Relaxed structures from a DFT study of these cases:
- an O vacancy with added 2 H near the interface of SiO2 on the polar faces of GaN
- an O vacancy near the interface of SiO2 on the polar faces of GaN

They can include metastable forms and reference structures, such as a clean host or a free molecule. Learned potentials proposed many of the starting structures, and made any amorphous part.

A periodic cell (Ga79H8N75O72Si33), relaxed in r2SCAN:
267
Lattice="11.4786 0 0 -0.4415 11.4701 0 0.483 -0.349 25.1699" pbc="T T T"
N 2.299 8.857 0.434
N 8.457 7.209 0.507
N 4.589 11.122 0.601
N 9.377 4.19 0.699
N 6.246 4.889 0.744
N 3.219 5.742 0.714
N 0.114 6.489 0.713
N 5.408 8.019 0.684
N 1.884 0.471 0.844
N 1.005 3.476 0.846
N 10.705 9.571 0.824
N 7.717 10.362 0.842
N 10.309 1.196 0.904
N 7.193 1.932 0.896
N 4.106 2.73 0.964
Ga 4.069 9.355 1.215
Ga 3.714 0.89 1.349
Ga 8.011 5.44 1.266
Ga 1.876 7.07 1.263
Ga 10.249 7.743 1.252
Ga 7.195 8.555 1.322
Ga 1.025 10.098 1.315
Ga 6.753 0.12 1.385
Ga 8.972 2.439 1.436
Ga 2.758 4.004 1.434
Ga 11.118 4.747 1.36
Ga 4.994 6.21 1.37
Ga 0.559 1.711 1.498
Ga 5.876 3.193 1.523
Ga 9.449 10.896 1.493
N 1.892 7.05 3.246
N 10.244 7.779 3.242
N 4.086 9.321 3.216
N 6.746 0.124 3.344
N 3.673 0.894 3.329
N 11.14 4.727 3.317
N 8.053 5.499 3.256
N 4.981 6.259 3.311
N 7.184 8.54 3.276
N 1.015 10.074 3.277
N 0.577 1.681 3.419
N 8.945 2.441 3.388
N 5.863 3.194 3.437
N 2.76 3.981 3.367
N 9.411 10.849 3.416
Ga 3.21 5.774 3.945
Ga 0.113 6.526 3.901
Ga 8.5 7.264 3.936
Ga 5.408 8.053 3.919
Ga 2.342 8.819 3.926
Ga 10.736 9.543 3.944
Ga 1.906 0.38 3.963
Ga 10.282 1.173 4.025
Ga 7.184 1.903 4.01
Ga 4.078 2.682 4
Ga 0.993 3.478 3.995
Ga 9.369 4.243 3.963
Ga 6.31 5 3.98
Ga 7.629 10.318 3.97
Ga 4.538 11.082 3.958
N 1.889 0.379 5.918
N 7.168 1.912 5.947
N 0.992 3.46 5.926
N 9.365 4.242 5.915
N 6.299 4.999 5.928
N 3.225 5.76 5.892
N 0.12 6.519 5.875
N 8.498 7.274 5.9
N 5.421 8.048 5.892
N 2.345 8.826 5.889
N 10.741 9.554 5.898
N 7.629 10.32 5.927
N 4.54 11.087 5.922
N 10.28 1.16 5.971
N 4.073 2.69 5.951
Ga 8.933 2.449 6.54
Ga 11.142 4.728 6.529
Ga 1.901 7.035 6.499
Ga 10.264 7.788 6.535
Ga 9.409 10.815 6.547
Ga 6.749 0.125 6.571
Ga 3.647 0.889 6.556
Ga 0.589 1.669 6.565
Ga 5.853 3.213 6.558
Ga 2.745 3.99 6.553
Ga 8.048 5.506 6.593
Ga 4.98 6.27 6.57
Ga 7.181 8.544 6.572
Ga 4.108 9.308 6.569
Ga 1.009 10.078 6.571
N 1.924 7.034 8.427
N 6.758 0.128 8.53
N 3.639 0.892 8.508
N 0.6 1.661 8.522
N 8.914 2.444 8.469
N 5.84 3.22 8.507
N 2.715 3.998 8.495
N 11.136 4.705 8.474
N 4.988 6.266 8.535
N 10.256 7.79 8.491
N 7.191 8.549 8.539
N 4.123 9.307 8.542
N 1.01 10.083 8.548
N 9.429 10.801 8.499
N 8.027 5.5 8.559
Ga 10.263 1.164 9.018
Ga 0.154 6.511 8.994
Ga 7.158 1.937 9.138
Ga 4.046 2.718 9.067
Ga 9.367 4.211 9.132
Ga 2.332 8.787 9.132
Ga 4.539 11.119 9.131
Ga 1.901 0.388 9.224
Ga 0.972 3.451 9.186
Ga 6.259 4.976 9.244
Ga 3.214 5.761 9.168
Ga 8.505 7.275 9.201
Ga 5.453 8.021 9.212
Ga 10.743 9.534 9.208
Ga 7.668 10.332 9.175
N 10.228 1.174 10.896
N 0.217 6.51 10.86
N 3.984 2.749 10.953
N 7.119 1.942 11.089
N 9.352 4.196 11.071
N 3.23 5.749 11.089
N 2.365 8.787 11.075
N 7.735 10.357 11.125
N 4.526 11.138 11.116
N 0.898 3.421 11.212
N 8.503 7.259 11.18
N 5.476 8.047 11.234
N 1.921 0.398 11.274
N 6.21 4.947 11.262
N 10.788 9.476 11.259
Ga 4.112 9.331 11.506
Ga 11.102 4.832 11.605
Ga 6.79 0.146 11.715
Ga 3.737 1.035 11.732
Ga 0.43 1.564 11.707
Ga 8.916 2.406 11.668
Ga 5.715 3.108 11.737
Ga 1.897 6.986 11.746
Ga 10.343 7.582 11.671
Ga 9.533 10.898 11.684
Ga 2.716 3.99 11.795
Ga 8.012 5.438 11.775
Ga 7.265 8.607 11.896
Ga 1.099 10.029 11.915
Ga 4.907 6.263 11.964
O 10.636 6.037 13.057
O 10.969 0.326 13.19
O 4.891 2.036 13.218
H 2.735 3.941 13.32
H 1.717 6.901 13.257
O 8.935 1.983 13.432
O 6.179 11.258 13.452
O 8.187 5.293 13.565
O 1.663 9.876 13.634
O 7.419 8.915 13.691
O 4.775 6.413 13.786
Si 9.609 5.573 14.245
Si 9.827 0.924 14.254
Si 7.082 10.334 14.413
O 8.508 11.109 14.731
Si 4.978 2.426 14.822
H 0.57 7.915 14.842
O 6.06 3.657 14.87
Si 1.691 8.865 14.902
O 10.154 4.245 14.964
O 3.121 8.08 14.979
H 3.74 10.681 15.031
Si 3.915 6.672 15.132
O 3.522 2.898 15.345
O 2.817 5.467 15.323
O 9.624 6.825 15.272
O 10.575 1.674 15.475
O 0.989 3.48 15.69
O 6.145 10.234 15.742
O 5.476 1.215 15.757
Si 10.898 3.198 15.94
Si 2.499 4.004 15.94
O 7.372 5.853 16.035
Si 4.772 11.082 15.985
Si 6.783 4.324 16.164
O 1.54 9.691 16.3
Si 8.526 6.953 16.439
O 4.789 6.778 16.533
O 7.913 3.304 16.699
O 8.206 8.533 16.657
O 10.496 9.919 16.871
O 5.632 4.442 17.307
O 10.356 3.353 17.477
O 2.629 4.104 17.526
Si 0.498 9.657 17.522
Si 9.019 9.669 17.499
O 4.246 10.826 17.494
O 8.091 10.981 17.693
Si 5.275 5.936 17.855
O 9.125 6.478 17.866
Si 8.823 3.21 18.048
O 0.538 8.215 18.293
O 0.908 10.845 18.558
O 6.606 6.439 18.683
O 8.576 1.829 18.83
Si 2.744 4.879 18.921
O 4.066 5.824 18.917
Si 4.869 -0.153 19.024
Si 8 0.331 19.004
O 9.379 9.213 19.019
O 8.359 4.372 19.089
Si 8.14 5.981 19.059
O 6.41 0.308 19.168
O 1.459 5.831 19.176
O 3.97 1.179 19.278
Si 0.994 7.329 19.579
O 2.89 3.682 19.978
O 4.02 10.072 20.009
Si 1.19 -0.111 20.094
O 2.27 8.065 20.242
O 1.64 1.427 20.326
Si 3.122 2.121 20.3
O 8.142 11.091 20.348
Si 9.428 10.119 20.372
O 8.601 6.635 20.454
O 10.689 11.12 20.509
O 11.232 7.158 20.632
Si 2.871 9.394 20.945
O 1.678 10.48 21.075
Si 9.773 7.377 21.292
O 9.477 8.961 21.484
O 3.977 2.209 21.667
O 5.351 0.04 22.33
O 3.251 8.941 22.467
Si 4.837 1.479 22.804
O 9.668 6.757 22.814
O 5.736 8.959 23.402
O 4.923 4.47 23.504
O 11.064 4.589 23.538
O 1.128 7.646 23.499
O 6.053 2.236 23.577
O 9.777 2.228 23.614
O 8.367 4.42 23.63
O 2.329 5.04 23.556
O 6.976 6.561 23.648
O 1.118 1.19 23.725
O 7.79 -0.248 23.799
O 4.277 6.91 23.795
O 8.322 8.633 23.83
Si 2.292 8.703 23.774
Ga 5.602 10.699 23.775
O 9.913 10.651 23.823
O 3.696 1.037 23.942
Ga 0.764 5.899 23.922
Si 8.532 7.047 23.933
O 1.638 10.2 23.874
Si 9.793 3.768 24.043
Ga 6.607 4.005 23.965
Ga 10.854 0.893 24.099
Si 3.778 5.382 24.086
Si 5.737 7.558 24.081
Si 8.446 10.168 24.24
Si 2.311 0.28 24.253
H 7.646 1.551 25.04
H 1.498 3.073 24.992
H 11.132 9.344 24.977
H 4.669 2.405 25.119

A periodic cell (Ga79H8N75O72Si33), relaxed in r2SCAN:
267
Lattice="11.4786 0 0 -0.4415 11.4701 0 0.483 -0.349 25.1699" pbc="T T T"
N 2.277 8.858 0.442
N 8.439 7.212 0.519
N 4.573 11.119 0.595
N 9.359 4.191 0.696
N 6.23 4.892 0.744
N 3.203 5.743 0.712
N 0.096 6.488 0.71
N 5.393 8.023 0.683
N 1.861 0.465 0.849
N 0.989 3.478 0.843
N 10.687 9.571 0.823
N 7.701 10.362 0.835
N 10.294 1.198 0.902
N 7.176 1.934 0.892
N 4.089 2.735 0.966
Ga 4.052 9.356 1.216
Ga 3.696 0.892 1.337
Ga 7.995 5.441 1.268
Ga 1.858 7.069 1.262
Ga 10.234 7.743 1.253
Ga 7.178 8.559 1.327
Ga 1.002 10.098 1.325
Ga 6.737 0.121 1.375
Ga 8.956 2.44 1.431
Ga 2.741 4.007 1.433
Ga 11.101 4.747 1.356
Ga 4.978 6.214 1.367
Ga 0.542 1.714 1.497
Ga 5.86 3.195 1.522
Ga 9.432 10.898 1.488
N 1.877 7.058 3.243
N 10.231 7.786 3.24
N 4.07 9.328 3.214
N 6.731 0.131 3.336
N 3.658 0.901 3.321
N 11.126 4.735 3.312
N 8.039 5.507 3.253
N 4.966 6.268 3.306
N 7.169 8.548 3.276
N 1 10.08 3.281
N 0.563 1.689 3.415
N 8.932 2.448 3.382
N 5.848 3.202 3.434
N 2.745 3.99 3.364
N 9.397 10.856 3.411
Ga 3.195 5.783 3.94
Ga 0.099 6.533 3.898
Ga 8.487 7.272 3.931
Ga 5.393 8.062 3.917
Ga 2.328 8.826 3.926
Ga 10.72 9.55 3.943
Ga 1.892 0.388 3.959
Ga 10.268 1.181 4.017
Ga 7.171 1.91 4.001
Ga 4.062 2.69 3.993
Ga 0.978 3.486 3.99
Ga 9.355 4.251 3.957
Ga 6.295 5.009 3.973
Ga 7.615 10.327 3.965
Ga 4.523 11.091 3.951
N 1.877 0.391 5.911
N 7.157 1.925 5.936
N 4.058 2.704 5.943
N 0.977 3.474 5.92
N 9.354 4.257 5.906
N 6.287 5.015 5.918
N 3.21 5.777 5.885
N 0.109 6.534 5.87
N 8.488 7.289 5.893
N 5.407 8.062 5.888
N 2.333 8.839 5.887
N 10.73 9.567 5.894
N 7.617 10.334 5.919
N 4.528 11.1 5.915
N 10.269 1.174 5.962
Ga 3.634 0.902 6.545
Ga 8.922 2.464 6.527
Ga 5.841 3.228 6.541
Ga 2.73 4.008 6.542
Ga 11.13 4.744 6.525
Ga 1.888 7.05 6.498
Ga 10.254 7.8 6.531
Ga 9.397 10.83 6.536
Ga 6.737 0.139 6.559
Ga 0.578 1.683 6.557
Ga 8.036 5.521 6.582
Ga 4.966 6.284 6.561
Ga 7.17 8.557 6.561
Ga 4.094 9.322 6.566
Ga 0.998 10.091 6.567
N 1.912 7.058 8.426
N 6.749 0.15 8.515
N 3.629 0.909 8.496
N 0.593 1.678 8.512
N 8.908 2.467 8.453
N 5.83 3.241 8.486
N 2.698 4.026 8.48
N 11.127 4.729 8.467
N 8.019 5.522 8.544
N 4.974 6.285 8.523
N 10.249 7.808 8.485
N 7.183 8.567 8.527
N 4.112 9.325 8.542
N 1 10.101 8.544
N 9.42 10.821 8.483
Ga 10.253 1.184 9.002
Ga 4.032 2.743 9.033
Ga 0.146 6.532 9.001
Ga 7.152 1.962 9.115
Ga 9.359 4.234 9.118
Ga 2.318 8.805 9.138
Ga 4.532 11.142 9.117
Ga 1.891 0.406 9.218
Ga 0.96 3.47 9.176
Ga 6.25 4.997 9.222
Ga 3.2 5.785 9.165
Ga 8.499 7.295 9.19
Ga 5.446 8.036 9.198
Ga 10.731 9.554 9.197
Ga 7.66 10.352 9.153
N 10.218 1.2 10.877
N 3.966 2.785 10.911
N 0.213 6.538 10.869
N 7.116 1.979 11.063
N 9.344 4.227 11.054
N 3.218 5.786 11.086
N 2.358 8.813 11.088
N 7.728 10.383 11.098
N 4.526 11.165 11.108
N 0.884 3.444 11.195
N 6.205 4.974 11.23
N 8.499 7.286 11.168
N 5.475 8.065 11.222
N 10.772 9.504 11.238
N 1.919 0.416 11.27
Ga 4.114 9.35 11.47
Ga 8.912 2.438 11.648
Ga 11.091 4.856 11.603
Ga 6.792 0.182 11.678
Ga 3.731 1.075 11.696
Ga 0.422 1.589 11.704
Ga 5.702 3.144 11.689
Ga 10.336 7.612 11.668
Ga 9.528 10.929 11.656
Ga 2.702 4.02 11.772
Ga 8.004 5.465 11.756
Ga 1.886 7.012 11.788
Ga 4.906 6.278 11.949
Ga 7.264 8.636 11.872
Ga 1.075 10.046 11.915
O 10.616 6.039 13.063
O 11.033 0.407 13.157
O 4.856 2.111 13.154
H 2.695 3.985 13.295
H 1.694 6.918 13.297
O 6.712 -0.069 13.433
O 9.002 2.064 13.421
O 8.153 5.335 13.548
O 7.416 8.986 13.66
O 1.365 9.691 13.662
O 4.829 6.336 13.78
Si 9.893 0.995 14.227
Si 9.57 5.604 14.246
Si 7.141 10.423 14.361
O 8.589 11.161 14.683
Si 4.891 2.44 14.765
O 3.312 8.189 14.819
O 6.115 3.517 14.938
Si 2.354 9.505 14.92
H 3.255 10.662 14.945
O 10.066 4.287 15.02
Si 3.983 6.737 15.101
O 3.492 3.069 15.259
O 2.793 5.63 15.342
O 9.599 6.869 15.262
O 5.049 1.056 15.548
O 10.633 1.735 15.461
O 0.961 3.638 15.669
O 6.237 10.336 15.707
Si 2.479 4.146 15.908
Si 10.893 3.265 15.953
O 7.413 5.787 16.054
Si 6.806 4.263 16.206
O 1.522 9.413 16.3
Si 5.939 0.079 16.488
O 4.851 6.813 16.514
Si 8.539 6.92 16.471
O 7.925 3.264 16.799
O 8.198 8.49 16.751
O 10.515 9.847 16.957
H 6.912 1.001 17.059
O 5.627 4.445 17.308
O 10.385 3.358 17.507
O 2.647 4.162 17.493
Si 0.532 9.535 17.544
Si 9.045 9.593 17.603
O 4.557 10.877 17.631
Si 5.316 5.958 17.837
O 9.171 6.419 17.877
O 8.137 10.912 17.853
Si 8.872 3.188 18.121
O 0.54 8.134 18.379
O 1.037 10.751 18.515
O 6.657 6.423 18.679
O 8.677 1.803 18.92
Si 2.814 4.877 18.912
O 4.103 5.867 18.896
Si 8.184 5.96 19.087
O 9.41 9.118 19.114
Si 5.032 -0.207 19.21
Si 8.116 0.307 19.172
O 8.4 4.351 19.16
O 1.519 5.778 19.257
O 4.096 1.104 19.406
O 6.548 0.267 19.499
Si 1.03 7.264 19.658
O 3.033 3.648 19.915
Si 1.313 -0.145 20.031
O 4.14 9.951 20.072
O 1.694 1.42 20.217
Si 3.181 2.099 20.309
O 2.282 8.042 20.317
Si 9.559 10.057 20.439
O 8.633 6.636 20.477
O 10.834 11.036 20.472
O 8.32 11.079 20.491
O 11.279 7.038 20.709
Si 2.935 9.359 20.993
O 1.825 10.531 21.059
Si 9.823 7.321 21.342
O 9.631 8.916 21.562
O 3.919 2.222 21.738
O 5.327 0.043 22.333
O 3.262 8.936 22.531
Si 4.814 1.474 22.834
O 9.669 6.71 22.86
O 5.748 8.951 23.39
O 4.909 4.462 23.505
O 11.065 4.56 23.54
O 1.107 7.642 23.508
O 6.034 2.227 23.601
O 9.756 2.219 23.614
O 8.35 4.402 23.625
O 2.317 5.044 23.55
O 1.109 1.193 23.724
O 6.97 6.556 23.659
O 7.77 -0.252 23.796
O 4.276 6.903 23.797
O 8.326 8.631 23.819
Si 2.263 8.701 23.803
Ga 5.584 10.688 23.77
O 9.897 10.656 23.819
Ga 0.746 5.89 23.919
O 1.594 10.193 23.874
O 3.69 1.005 23.975
Si 9.777 3.759 24.041
Ga 6.593 4.002 23.969
Si 8.522 7.046 23.951
Ga 10.843 0.894 24.098
Si 3.766 5.38 24.084
Si 5.731 7.556 24.082
Si 8.432 10.167 24.234
Si 2.287 0.27 24.259
H 7.627 1.556 25.035
H 1.481 3.074 24.989
H 11.119 9.343 24.976
H 4.658 2.417 25.122

A periodic cell (Ga79H8N75O72Si33), relaxed in r2SCAN:
267
Lattice="11.4786 0 0 -0.4415 11.4701 0 0.483 -0.349 25.1699" pbc="T T T"
N 2.277 8.859 0.442
N 8.438 7.214 0.519
N 4.572 11.12 0.596
N 9.359 4.192 0.696
N 6.23 4.893 0.744
N 3.202 5.745 0.713
N 0.095 6.489 0.711
N 5.392 8.024 0.683
N 1.861 0.467 0.85
N 0.989 3.479 0.843
N 10.686 9.572 0.823
N 7.7 10.363 0.835
N 10.293 1.199 0.902
N 7.175 1.935 0.892
N 4.088 2.736 0.967
Ga 4.051 9.357 1.216
Ga 3.695 0.893 1.338
Ga 7.994 5.442 1.268
Ga 1.857 7.07 1.262
Ga 10.233 7.745 1.253
Ga 7.177 8.56 1.327
Ga 1.002 10.1 1.325
Ga 6.737 0.122 1.375
Ga 8.955 2.441 1.431
Ga 2.74 4.008 1.433
Ga 11.1 4.748 1.356
Ga 4.977 6.215 1.367
Ga 0.541 1.715 1.498
Ga 5.859 3.196 1.522
Ga 9.432 10.899 1.488
N 1.876 7.059 3.243
N 10.231 7.787 3.24
N 4.069 9.329 3.214
N 6.731 0.132 3.336
N 3.657 0.902 3.321
N 11.125 4.736 3.313
N 8.039 5.508 3.253
N 4.966 6.269 3.307
N 7.169 8.549 3.276
N 0.999 10.081 3.281
N 0.562 1.69 3.416
N 8.931 2.449 3.382
N 5.848 3.203 3.434
N 2.744 3.991 3.364
N 9.396 10.857 3.411
Ga 3.195 5.784 3.94
Ga 0.099 6.534 3.899
Ga 8.487 7.273 3.931
Ga 5.392 8.063 3.917
Ga 2.328 8.827 3.926
Ga 10.72 9.551 3.943
Ga 1.892 0.39 3.959
Ga 10.268 1.182 4.017
Ga 7.17 1.911 4.001
Ga 4.062 2.691 3.993
Ga 0.977 3.488 3.99
Ga 9.355 4.252 3.957
Ga 6.295 5.01 3.973
Ga 7.614 10.328 3.965
Ga 4.523 11.092 3.951
N 1.877 0.392 5.911
N 7.157 1.926 5.936
N 4.058 2.705 5.943
N 0.977 3.475 5.92
N 9.354 4.258 5.906
N 6.286 5.016 5.918
N 3.21 5.777 5.885
N 0.109 6.534 5.87
N 8.488 7.29 5.893
N 5.407 8.063 5.888
N 2.333 8.84 5.887
N 10.729 9.568 5.894
N 7.617 10.335 5.919
N 4.527 11.1 5.915
N 10.268 1.175 5.962
Ga 3.634 0.903 6.545
Ga 8.922 2.465 6.527
Ga 5.841 3.229 6.541
Ga 2.73 4.009 6.542
Ga 11.13 4.745 6.525
Ga 1.888 7.05 6.498
Ga 10.253 7.801 6.531
Ga 9.397 10.831 6.536
Ga 6.737 0.14 6.559
Ga 0.577 1.684 6.557
Ga 8.036 5.522 6.582
Ga 4.966 6.285 6.561
Ga 7.17 8.558 6.561
Ga 4.094 9.322 6.566
Ga 0.998 10.092 6.567
N 1.913 7.058 8.426
N 6.749 0.15 8.515
N 3.629 0.91 8.496
N 0.593 1.679 8.512
N 8.909 2.468 8.452
N 5.831 3.241 8.486
N 2.699 4.027 8.48
N 11.127 4.73 8.467
N 8.019 5.523 8.544
N 4.974 6.286 8.523
N 10.249 7.808 8.485
N 7.183 8.567 8.527
N 4.112 9.326 8.542
N 1 10.101 8.544
N 9.42 10.822 8.483
Ga 10.254 1.185 9.002
Ga 4.032 2.744 9.033
Ga 0.146 6.533 9.001
Ga 7.152 1.963 9.115
Ga 9.359 4.235 9.118
Ga 2.319 8.806 9.138
Ga 4.532 11.142 9.117
Ga 1.891 0.406 9.218
Ga 0.96 3.471 9.176
Ga 6.25 4.998 9.222
Ga 3.201 5.786 9.166
Ga 8.499 7.296 9.19
Ga 5.447 8.037 9.198
Ga 10.731 9.555 9.197
Ga 7.66 10.352 9.153
N 10.218 1.2 10.877
N 3.966 2.786 10.911
N 0.213 6.539 10.869
N 7.116 1.979 11.063
N 9.344 4.227 11.054
N 3.218 5.787 11.086
N 2.359 8.813 11.088
N 7.729 10.383 11.098
N 4.526 11.165 11.108
N 0.884 3.444 11.195
N 6.206 4.975 11.23
N 8.499 7.286 11.169
N 5.476 8.065 11.222
N 10.772 9.505 11.238
N 1.919 0.416 11.271
Ga 4.115 9.35 11.469
Ga 8.913 2.438 11.649
Ga 11.091 4.856 11.602
Ga 6.793 0.183 11.678
Ga 3.731 1.075 11.696
Ga 0.423 1.589 11.705
Ga 5.703 3.144 11.689
Ga 10.337 7.612 11.669
Ga 9.529 10.929 11.656
Ga 2.702 4.021 11.772
Ga 8.004 5.465 11.756
Ga 1.886 7.012 11.788
Ga 4.906 6.278 11.949
Ga 7.264 8.637 11.872
Ga 1.075 10.046 11.916
O 10.617 6.038 13.063
O 11.034 0.407 13.157
O 4.857 2.11 13.153
H 2.695 3.987 13.295
H 1.692 6.919 13.297
O 6.714 -0.066 13.433
O 9.004 2.065 13.421
O 8.154 5.333 13.548
O 7.417 8.988 13.66
O 1.367 9.69 13.661
O 4.832 6.335 13.781
Si 9.895 0.995 14.227
Si 9.571 5.602 14.246
Si 7.142 10.424 14.361
O 8.59 11.162 14.683
Si 4.892 2.438 14.764
O 3.315 8.189 14.819
O 6.116 3.515 14.939
Si 2.354 9.502 14.922
O 10.067 4.286 15.021
H 3.252 10.66 14.952
Si 3.985 6.736 15.101
O 3.492 3.068 15.255
O 2.795 5.629 15.341
O 9.599 6.867 15.262
O 5.048 1.054 15.548
O 10.636 1.734 15.46
O 0.962 3.639 15.671
O 6.238 10.336 15.707
Si 2.481 4.146 15.907
Si 10.895 3.264 15.953
O 7.414 5.784 16.055
Si 6.808 4.26 16.207
O 1.519 9.403 16.299
Si 5.939 0.078 16.488
O 4.852 6.809 16.515
Si 8.539 6.918 16.47
O 8.197 8.487 16.75
O 7.928 3.261 16.798
O 10.513 9.844 16.959
H 6.911 1.001 17.06
O 5.63 4.441 17.311
O 10.387 3.356 17.508
O 2.655 4.16 17.491
Si 0.531 9.533 17.544
Si 9.042 9.59 17.603
O 4.557 10.874 17.631
Si 5.319 5.954 17.839
O 9.173 6.417 17.876
O 8.135 10.909 17.854
Si 8.874 3.185 18.121
O 0.538 8.136 18.386
O 1.039 10.752 18.509
O 6.659 6.421 18.68
O 8.678 1.8 18.92
Si 2.816 4.875 18.91
O 4.106 5.863 18.899
Si 8.186 5.958 19.087
O 9.404 9.113 19.113
Si 5.032 -0.208 19.21
Si 8.116 0.305 19.173
O 8.402 4.348 19.16
O 1.52 5.777 19.251
O 4.095 1.101 19.405
O 6.547 0.267 19.5
Si 1.032 7.261 19.659
O 3.029 3.645 19.913
Si 1.312 -0.148 20.026
O 4.139 9.95 20.072
O 1.694 1.416 20.219
Si 3.18 2.096 20.308
O 2.288 8.035 20.316
Si 9.558 10.053 20.436
O 8.638 6.633 20.477
O 10.832 11.034 20.462
O 8.318 11.075 20.491
O 11.283 7.033 20.712
Si 2.935 9.355 20.991
O 1.82 10.522 21.055
Si 9.827 7.319 21.343
O 9.637 8.914 21.561
O 3.92 2.222 21.736
O 5.325 0.043 22.333
O 3.261 8.935 22.531
Si 4.814 1.475 22.834
O 9.67 6.71 22.862
O 5.748 8.952 23.39
O 4.907 4.461 23.506
O 11.065 4.559 23.541
O 1.106 7.644 23.509
O 6.035 2.228 23.6
O 9.754 2.22 23.615
O 8.35 4.403 23.625
O 2.316 5.047 23.55
O 1.108 1.195 23.724
O 6.971 6.557 23.659
O 7.769 -0.251 23.796
O 4.277 6.903 23.797
O 8.327 8.632 23.817
Si 2.262 8.703 23.803
Ga 5.584 10.688 23.77
O 9.897 10.657 23.819
Ga 0.744 5.891 23.919
O 1.595 10.196 23.873
O 3.689 1.008 23.975
Si 9.777 3.76 24.041
Ga 6.592 4.003 23.969
Si 8.523 7.047 23.951
Ga 10.842 0.895 24.098
Si 3.766 5.38 24.085
Si 5.731 7.556 24.082
Si 8.431 10.168 24.233
Si 2.286 0.272 24.26
H 7.627 1.557 25.035
H 1.481 3.076 24.989
H 11.117 9.344 24.976
H 4.656 2.418 25.122
